DFT results

formula  symmetry  system  theory  remark  substitution energy [eV]
cubic Fe2Al3Si  Fd-3m, #227  Co substituting for Si, site fraction 1/4  PBEsol  -  1.54
Mg2AuAg  Fm-3m  Li substituting for Mg, 1 in 16  PBEsol  -  0.10
monoclinic ordered Sn0.5Ge0.5SSe  P21/m, #11  Ga substituting for Sn, site fraction 1/4  rVV10  -  0.31
tetragonal Mn2CoNi5  P4/mmm, #123  Ag substituting for Mn (next to 12 Ni), site fraction 1/8  PET-OMat-S (machine-learned potential)  -  1.46
tetragonal Sc2MoGa5  I4mm, #107  Mg substituting for Sc, site fraction 1/8  PET-MAD-S 1.6 (machine-learned potential)  -  1.35
monoclinic lanthanum tantalate  -  S substituting for O (site 4 of 4), site fraction 1/16  PBEsol  -  3.54
L12 Pt3In  Pm-3m  As substituting for In, 1 in 8  optB88-vdW  doubtful: it includes the strain energy of another functional's geometry  1.35
monoclinic ordered Zr0.6Ti0.4N  C2/m, #12  Hf substituting for Zr (site 1 of 2), site fraction 1/15  r²SCAN  doubtful: two programs disagree under PBEsol  -0.02